Computed values

crystal  system  method  remark  result
SiIN(C(CH3)(NCH3))(CH3) adsorbed on Si-terminated CoSi2(111)  -  rev-vdW-DF2  this method missed its lab check  formation energy referenced to gas-phase CH4, NH3, SiH4, HI and H2 1.28 eV
TiNiSi-type YPdAl  structure optimized with r2SCAN, axes chosen so that c > a > b  HSE06 + Boltzmann transport with a constant mean free path  the same calculation in r2SCAN missed its lab check; a component's sign depends on the scattering that is assumed  normal Hall coefficient at 295 K (low field along a, negative for n-type conduction) -2.21 ×10⁻¹⁰ m³/C; ordinary Hall coefficient for B ∥ b and ωcτ ≪ 1 at 295 K (RH < 0 for electrons) -6.65 ×10⁻¹⁰ m³/C; low-field ordinary Hall coefficient RH at 295 K for B ∥ c 4.08 ×10⁻¹⁰ m³/C; ordinary RH at 295 K (low-field limit, directional average, negative if electron-like) -1.59 ×10⁻¹⁰ m³/C